DFT results

formula	case	theory	remark	reaction energy for separately adsorbed reactants and products [eV]
the reaction CH3CHCH2* → CH2CHCH2* + H* on Si-terminated IrSi(011) (axes b < a < c) precovered with 15.3 Si per nm²	1.57 nm² cell	optB88-vdW//rev-vdW-DF2	not checked against measurements; the surface itself rearranges; an adsorbed state may be short-lived; the layer is metastable	-0.17